First-principles data

crystal; space group; functional; cell volume per atom [Å3/atom]
potassium phosphide KP2; Fd-3m, cubic; r2SCAN; 20